DFT results

According to the RPA on formation and cohesion (on r²SCAN's orbitals), Ta₅Sn (space group Cmmm, orthorhombic) (remark: from white Sn) has a formation energy by the RPA of -0.07 eV per atom.
According to the RPA on formation and cohesion (on r²SCAN's orbitals), MgZrN2 (space group I41/amd) (remark: from hcp Zr) has a formation energy by the RPA of -1.53 eV per atom.
At the the RPA on formation and cohesion (on r²SCAN's orbitals) level, CuGaSnS4 (space group Imma) (remark: from white Sn) shows a formation energy by the RPA of -0.61 eV per atom.
At the the RPA on formation and cohesion (on r²SCAN's orbitals) level, orthorhombic BeSiN2 (space group Pna21) shows a formation energy by the RPA of -1.36 eV per atom and a cohesive energy by the RPA of 5.66 eV per atom.